First-principles data

La3Ga5ZrO14 (space group P321) | r2SCAN | highest electromechanical coupling k² in the thickness-shear mode 0.7 % | maximum effective transverse piezoelectric stress constant of a clamped thin film 0.44 C/m2 | energy harvesting figure of merit in the optimum orientation 1.1 GPa